[PBEsol+U+V (U and V by linear response)] molybdenum(III) oxide (R-3c, no. 167), element: Mo: PBEsol+U+V max. site moment = 1.69 μ_B
[PBEsol+U+V (U and V by linear response)] NbReO6 (P-1, no. 2), element: Re: PBEsol+U+V max. site moment = 0.00 μ_B